* cubic diamond (carbon), Se_C, charge -1, spin 1/2, about Cs symmetry, nucleus: C with 3 C at 1.51 to 1.52 Å and 1 Se at 1.87 Å, 1.87 Å from the atom with the most spin, the higher in isotropic coupling's size of 2 such: r²SCAN on HSE06 geometries (remark: this charge is never the stable one; probably depends on the cell's size; in a test radical the isotropic part was over 25% off the all-electron value) ¹³C isotropic hyperfine parameter a_iso 139 MHz, dipolar ¹³C hyperfine coupling constant T (A∥ = a_iso + 2T) 8.44 MHz